Computed values

Within r2SCAN+rVV10, the (20-3) La5Te7 surface (C2/m, No. 12) is found to have a surface energy of 0.61 J/m². the (11-23) Y2Cu17 surface (R-3m, No. 166) was studied in r2SCAN, where its surface energy equals 1.60 J/m².